Calculated properties

1. vacuum-separated ZrO2 (001) slab containing 6 cation layers and constructed from the monoclinic structure (space group P21/c), 2×1 cell, bare, 2 Al_Zr + 1 V_O per 54 Å² cell, dopants in the second cation layer: one-shot HSE06 on r2SCAN+rVV10 orbitals and geometries (remark: the same calculation in r2SCAN+rVV10 missed its lab check; the doped film is only metastable with the dopants in the middle) energy of segregation from the centre of the film (negative if exothermic) -0.324 eV per Al
2. a free-standing (111) film of 6 cation layers cut from polar orthorhombic (Pca21) HfO2, polar axis c, with 1 × (OH⁻ added on the positive face and H⁺ added on the negative face), doped with 2 Al for Hf and 1 O vacancy per 45 Å² cell, dopants in the outermost cation layer at the polarization's negative face: r2SCAN+rVV10 (remark: this method missed its lab check; includes a lasting rearrangement of the host; the doped film is only metastable with the dopants in the middle) energy of segregation from the centre of the film (negative if exothermic) -0.808 eV per Al